First-principles data

DFT (r2SCAN) run on ErIr6Ta [P4/mmm, No. 123] finished: theoretical density = 20.21 g/cm³, formation energy with respect to competing phases = 50 meV atom⁻¹, density of states at the Fermi level = 0.69 per eV per atom
DFT (r2SCAN) run on B4Ti3W [Pmmm, No. 47] finished: theoretical density = 7.40 g/cm³, cohesive energy E_c = 6.69 eV atom⁻¹, density of states at the Fermi level = 0.432 per eV per atom
DFT (r2SCAN) run on AsMnNdO [P4/nmm, No. 129] finished: theoretical density = 6.51 g/cm³, formation energy with respect to competing phases = -131 meV atom⁻¹
DFT (r2SCAN) run on TaNbN2 [P-6m2] finished: theoretical density = 11.58 g/cm³, formation energy with respect to competing phases = 16 meV atom⁻¹, cohesive energy E_c = 7.33 eV atom⁻¹, density of states at the Fermi level = 0.04 per eV per atom
DFT (r2SCAN) run on IrPtBe2 [Fm-3m] finished: theoretical density = 15.33 g/cm³, formation energy with respect to competing phases = -14 meV atom⁻¹, cohesive energy E_c = 5.84 eV atom⁻¹, density of states at the Fermi level = 0.18 per eV per atom
DFT (r2SCAN) run on Ag4Au2Ca4O9 [P-3, No. 147], NM calculation finished: theoretical density = 6.69 g/cm³, cohesive energy E_c = 4.04 eV atom⁻¹, density of states at the Fermi level = 0.419 per eV per atom
DFT (r2SCAN) run on Al28O45Ta3 [P321, No. 150] finished: theoretical density = 5.03 g/cm³, formation energy with respect to competing phases = 83 meV atom⁻¹, cohesive energy E_c = 6.46 eV atom⁻¹, density of states at the Fermi level = 0.03 per eV per atom
DFT (r2SCAN) run on B8C4TiV11 [Cmmm, No. 65] finished: theoretical density = 5.57 g/cm³, formation energy with respect to competing phases = 67 meV atom⁻¹, cohesive energy E_c = 6.45 eV atom⁻¹, density of states at the Fermi level = 0.61 per eV per atom
DFT (r2SCAN) run on Se7TeZn8 [F-43m, No. 216] finished: theoretical density = 5.33 g/cm³, formation energy with respect to competing phases = 13 meV atom⁻¹, cohesive energy E_c = 2.79 eV atom⁻¹
DFT (r2SCAN) run on GaIr4Pr [P-6m2, No. 187] finished: theoretical density = 15.40 g/cm³, formation energy with respect to competing phases = 30 meV atom⁻¹, density of states at the Fermi level = 0.56 per eV per atom
DFT (r2SCAN) run on Ba7O24Pb4SrTi4 [P-43m, No. 215] finished: theoretical density = 7.25 g/cm³, formation energy with respect to competing phases = 16 meV atom⁻¹, cohesive energy E_c = 5.51 eV atom⁻¹
DFT (r2SCAN) run on Be2Ni2OsPa [Cmmm, No. 65] finished: theoretical density = 12.10 g/cm³, formation energy with respect to competing phases = 29 meV atom⁻¹, cohesive energy E_c = 5.68 eV atom⁻¹, density of states at the Fermi level = 0.48 per eV per atom
DFT (r2SCAN) run on OSn2Ti6 [P-3m1, No. 164] finished: theoretical density = 6.20 g/cm³, formation energy with respect to competing phases = -26 meV atom⁻¹, cohesive energy E_c = 5.11 eV atom⁻¹, density of states at the Fermi level = 0.75 per eV per atom
DFT (r2SCAN) run on NiCuAl3 [P3m1] finished: theoretical density = 4.82 g/cm³, formation energy with respect to competing phases = -10 meV atom⁻¹, cohesive energy E_c = 4.32 eV atom⁻¹, density of states at the Fermi level = 0.19 per eV per atom
DFT (PBEsol) run on InSbSc2Te2 [P-4m2, No. 115] finished: theoretical density = 6.67 g/cm³, formation energy with respect to competing phases = 65 meV atom⁻¹, density of states at the Fermi level = 0.57 per eV per atom
r2SCAN+rVV10 run on B4C [P2_1/m, No. 11] finished: theoretical density = 2.55 g/cm³, formation energy with respect to competing phases = -41 meV atom⁻¹, cohesive energy E_c = 6.69 eV atom⁻¹ [measured: B4C (R-3m): density = 2.5 g/cm³ (fibre), cohesive energy = 6.26 eV per atom]